Calculated properties

monoclinic ZrO2, pair made of Mg incorporated on the Zr sublattice and Ge incorporated on the Zr sublattice (Mg_Zr–Ge_Zr), charge -1, spin 1/2, about C1 symmetry, nucleus: Zr with 7 O at 2.09 to 2.21 Å, 3.12 Å from the atom with the most spin
functional: HSE06
remark: this charge is never the stable one; the isotropic part is numerically unsure by about 3 MHz; the isotropic part lacks core polarization
zirconium-91 principal hyperfine coupling (smallest in magnitude): 4.54 MHz
⁹¹Zr hyperfine interaction tensor eigenvalue of second-largest magnitude: 4.85 MHz
⁹¹Zr principal hyperfine coupling constant of largest magnitude: 5.37 MHz